Simulation summary

| Crystal | Symmetry | System | Functional | ΔE_sub [eV] |
|---|---|---|---|---|
| trigonal MoN₆W₅ | P3m1, trigonal | Ta_W center (site 5 of 5), on 1 of 20 sublattice sites | PBEsol | -1.01 |